First-principles data

rev-vdW-DF2 predicts that the reaction Ru(cymene)(chd)* → Ru(chd)* + cymene* on Ru(10-15) precovered with 5.9 CO per nm² (1.69 nm² cell, chd: 1,3-cyclohexadiene, cymene: p-cymene) (remark: this method missed its lab check on clean surfaces' barriers; an adsorbate's ring lies on the surface, and has nearly left its metal; the barrier may be too high, as the path starts above the reactants' lowest state; only an estimate, as no saddle converged) has an activation barrier from the adsorbed reactant of 1.46 eV.
optB88-vdW//rev-vdW-DF2 gives the reaction Rh(C2H4)2(acac)* → Rh(CH3C(O)CHC(CH2)O)(C2H4)2* + H* on Rh(111) precovered with 10.2 Si per nm² (1.57 nm² cell, acac: acetylacetonate) (remark: the same calculation in rev-vdW-DF2 missed its lab check on clean surfaces' barriers; the surface itself rearranges; a bond is so stretched that an adsorbate may be little more than its pieces; an adsorbed state may be short-lived) an activation barrier from the adsorbed reactant of 1.14 eV.
optB88-vdW//rev-vdW-DF2 gives CF₃CO* → CCF₃* + O* on Ir(100) (remark: the same calculation in rev-vdW-DF2 missed its lab check) an activation barrier from the adsorbed reactant of 0.60 eV.
rev-vdW-DF2 predicts that the reaction MoH2(EtCp)2* → MoH(EtCp)2* + H* on Mo(110) precovered with 9.1 NH per nm² (slab area 1.75 × 10⁻¹⁴ cm² per cell) (remark: this method missed its lab check on clean surfaces' barriers; the layer rearranges into a higher form than its reference, and a lower one may exist; an adsorbate's ring lies on the surface, and has nearly left its metal; the layer has a lower arrangement that the search missed; the barrier may be far too high, as the path may not begin at the reactant's lowest pose) has an activation barrier from the adsorbed reactant of 0.34 eV.